Simulation summary

* monoclinic Hg₂CdSeTe₂ (No. 8): r2SCAN meta-GGA D_calc 7.042 g/cm^3, mean NN distance 2.727 Å, lattice parameter a 15.10 Å, lattice constant b 4.562 Å, c-axis lattice parameter 6.411 Å, conventional unit-cell parameter β 115.1 °
* hexagonal Cd₂SrBr₆ (No. 189): r2SCAN meta-GGA D_calc 5.219 g/cm^3, mean NN distance 2.831 Å, lattice parameter a 7.465 Å, c-axis lattice parameter 5.221 Å, mean distance d_avg of the 9 nearest atoms from the Cd site 3.209 Å